DFT results

LDA predicts that a (010)-oriented CoMnS₃ surface (#11) (slab thickness = 9.8 Å) (remark: doubtful: it includes the strain energy of another functional's geometry) has a surface energy of 0.98 J/m2.